Calculated properties

DFT-PBEsol gives SrB2PtO6 (space group #148) (at 4 GPa) (remark: without LO-TO splitting) a maximum zone-center phonon frequency (no LO-TO splitting) of 1286 cm^-1.
DFT-HSE06 predicts that W (space group #223) (uniaxial strain ∥ [110]: +1%) (remark: without LO-TO splitting) has a maximum zone-center phonon frequency (no LO-TO splitting) of 248 cm^-1.
MACE-MPA-0 (machine-learned potential) predicts that ordered Ba2Sn0.5Si0.5Te4 (space group #6) (remark: without LO-TO splitting) has a maximum zone-center phonon frequency (no LO-TO splitting) of 344 cm^-1.
r²SCAN+D3(BJ)-ATM predicts that Al2GaYN4 (space group #25) (remark: without LO-TO splitting) has a maximum zone-center phonon frequency (no LO-TO splitting) of 728 cm^-1.
SevenNet-0 (machine-learned potential) gives Cd2Al3ZnCa3 (space group #189) (remark: doubtful: it relaxed to a cell whose proportions differ from the given one's by over 8%; without LO-TO splitting) a maximum zone-center phonon frequency (no LO-TO splitting) of 256 cm^-1.
PET-OMAD-S (machine-learned potential) gives ordered Cd1.5Zn0.5Au (space group #123) (remark: without LO-TO splitting) a maximum zone-center phonon frequency (no LO-TO splitting) of 152 cm^-1.
MACE-MPA-0 (machine-learned potential) predicts that Al2Mo2Ti (space group #127) (remark: without LO-TO splitting) has a maximum zone-center phonon frequency (no LO-TO splitting) of 480 cm^-1.
DFT-r2SCAN gives AlAuTi (space group #216) (remark: without LO-TO splitting) a maximum zone-center phonon frequency (no LO-TO splitting) of 278 cm^-1.
MACE-MPA-0 (machine-learned potential) gives Nb4B2SnS (space group #187) (remark: without LO-TO splitting) a maximum zone-center phonon frequency (no LO-TO splitting) of 415 cm^-1.
DFT-HSE06 predicts that Na4TlI5 (space group Immm) (remark: without LO-TO splitting) has a maximum zone-center phonon frequency (no LO-TO splitting) of 152 cm^-1.
DFT-r2SCAN predicts that wurtz-stannite CdAg2SiS4 (+1.2% biaxial strain parallel to (010)) (remark: without LO-TO splitting) has a maximum zone-center phonon frequency (no LO-TO splitting) of 516 cm^-1.
DFT-r2SCAN gives ThNa2As2 (space group #164) (-1.2% biaxial strain parallel to (11-20)) (remark: without LO-TO splitting) a maximum zone-center phonon frequency (no LO-TO splitting) of 204 cm^-1.
DFT-r2SCAN predicts that Ga2BAs3 (space group #44) (remark: without LO-TO splitting) has a maximum zone-center phonon frequency (no LO-TO splitting) of 605 cm^-1.
DFT-PBEsol predicts that AuPAs (space group #156) (remark: without LO-TO splitting) has a maximum zone-center phonon frequency (no LO-TO splitting) of 294 cm^-1.
SevenNet-l3i5 (machine-learned potential) gives AgPdZr4 (space group #65) (remark: without LO-TO splitting) a maximum zone-center phonon frequency (no LO-TO splitting) of 186 cm^-1.
DFT-PBEsol gives AgZnAsO4 (space group I-4) (-0.75% biaxial strain in the (001) plane) (remark: without LO-TO splitting) a maximum zone-center phonon frequency (no LO-TO splitting) of 792 cm^-1.
Stillinger-Weber (force field) predicts that ordered Hg0.2Cd0.8Se0.8Te0.2 (space group #44) (remark: without LO-TO splitting) has a maximum zone-center phonon frequency (no LO-TO splitting) of 253 cm^-1.
DFT-r2SCAN predicts that InCu4Ca (space group #216) (remark: without LO-TO splitting) has a maximum zone-center phonon frequency (no LO-TO splitting) of 247 cm^-1.
DFT-HSE06 predicts that AlKGeO4 (space group #82) (remark: without LO-TO splitting) has a maximum zone-center phonon frequency (no LO-TO splitting) of 951 cm^-1.
MACE-MPA-0 (machine-learned potential) predicts that TiAg3 (space group P63/mmc) (+2% biaxial strain in the (0001) plane) (remark: without LO-TO splitting) has a maximum zone-center phonon frequency (no LO-TO splitting) of 185 cm^-1.
DFT-PBEsol gives Zn2MgBeTe4 (space group #111) (remark: without LO-TO splitting) a maximum zone-center phonon frequency (no LO-TO splitting) of 417 cm^-1.
DFT-PBEsol predicts that ordered Zn0.25Cd0.75Te0.75Se0.25 (space group #160) (remark: without LO-TO splitting) has a maximum zone-center phonon frequency (no LO-TO splitting) of 181 cm^-1.
PET-OMAD-S (machine-learned potential) predicts that ScAlTa2O8 (space group P2/m) (remark: without LO-TO splitting) has a maximum zone-center phonon frequency (no LO-TO splitting) of 817 cm^-1.
PET-OMat-S (machine-learned potential) predicts that half-Heusler ZrPdGe (space group F-43m) (remark: without LO-TO splitting) has a maximum zone-center phonon frequency (no LO-TO splitting) of 206 cm^-1.